Simulation summary

When a Hf atom (in C9H24HfN3; bonded to 3 N, and to O of the surface) of the adsorbed product of the step O-H* + Hf(NEtMe)4 → O-Hf(NEtMe)3* + HNEtMe on Si(100)-(2×1), with one OH and one H on each dimer, and every OH on the same side of the row (coverage 0.85 per nm²) is calculated with PBEsol ΔSCF on r2SCAN+rVV10 geometries (remark: its lab check passed, but had no case like this; its calibration, in a metal, may not carry over; the product may have lower forms; less sure, as electrons probably drifted into a level that the hole pulls down; less sure for a transition metal in a compound), the EB(Hf 4f7/2) (adsorbate-free surface E_vac = 0, calibrated to one experimental line) is 19.75 eV.
When Fe on Ga's site at the As core of the 90° Shockley partial in GaAs (F-43m) (Burgers vector 1/6⟨112⟩, line along ⟨110⟩, glide plane (111), core structure: glide set, with the double-period reconstruction, one defect per 16.0 Å of line) is calculated with DFT (r2SCAN), the shortest interatomic distance from Fe in the bulk crystal (charge state -1) is 2.42 Å, the q_Löwdin(Fe), bulk, defect charge -1 is 0.96 e and the local magnetic moment of Fe in the bulk host, charge state -1 (Hirshfeld partitioning) is 3.33 μB.
When CH3CH2CH3* dissociation into CH3CH2CH2* and H* on the Si-terminated C49-TiSi2(021) surface (a < c < b) is calculated with harmonic transition-state theory on optB88-vdW//rev-vdW-DF2 (remark: the same calculation in rev-vdW-DF2 missed its lab check on barriers), the base-10 logarithm of the forward reaction rate constant in s⁻¹ at 200 °C is -3.9, the base-10 logarithm of the forward reaction rate constant in s⁻¹ at 300 °C is -1.1, the base-10 logarithm of the forward reaction rate constant in s⁻¹ at 400 °C is 0.8, the base-10 logarithm of the per-site reverse rate constant in s⁻¹ at 300 °C and unit coverages is -4.3 and the common logarithm of the reaction probability per molecule striking the surface from the gas at 300 °C is -13.2.
We ran DFT (LDA) on wurtzite AlN with 12.5% Zn and 12.5% Ti on the cation sublattice (stress-free, single Al36Zn6Ti6N48 special quasirandom structure, lowest-barrier path found without constraints for polarization reversal in 48 formula units) (remark: not checked against measurements) and found that its energy barrier to polarisation reversal, ΔEb is 78.7 meV per formula unit.
We ran TASK on a regular O atom (as a self-trapping site) near the interface of amorphous HfO2 on amorphous SiO2 (layer: amorphous HfO2, distance from interface 1: 0.3 Å, bonded atoms: 1 Hf + 1 Si) (remark: one site in one model; shallow levels aren't counted) and found that its stable charge state q for any EF in the a-HfO2 gap is 0.00 e.
We ran HSE06+rVV10 on r2SCAN+rVV10 geometries on single Sr atom on freestanding 1H-WS2 monolayer with one S vacancy in the top S layer (remark: the same calculation in r2SCAN+rVV10 missed its lab check) and found that its E_sheet + E_free atom − E_sheet+atom at the most stable site is 3.73 eV, its ΔETS for atom permeation, referenced to the gas-phase atom is 6.42 eV, its lowest-energy-site energy with respect to an adatom on the pristine monolayer is -2.69 eV and its ΔETS for passing through the sheet (ref. adatom on pristine sheet) is 7.47 eV.
We ran transition-state theory on optB88-vdW//r2SCAN+rVV10 on the reaction Ru(tmm)(CO)3 → Ru(tmm)(CO)3* (between the inhibitors; Ru(tmm)(CO)3 = tricarbonyl(trimethylenemethane)ruthenium) at a full inhibitor layer of pivalic acid (bound by tBuCOOH → C5H9O2* + ½ H2; 3.8 per nm²), less one molecule per cell, on bare Ru(0001) (1.57 nm² cell, gas at 10 Pa) (remark: not checked against measurements; from a constrained structure, not a true saddle; the inhibitors move aside, over an unknown barrier; the top may be a constrained point on the way into the layer; with estimated vibrations) and found that its log10 of the net rate per site in s⁻¹ at 150 °C, ignoring competing reactions is -2.8, its log10 of the net rate per site in s⁻¹ at 250 °C, ignoring competing reactions is -2.6 and its log10 of the net rate per site in s⁻¹ at 350 °C, ignoring competing reactions is -2.4.
When ruthenium at the hafnium position in m-HfO2 is calculated with r2SCAN with HSE06 band edges, the lowest value of q among the stable charge states is -4 e.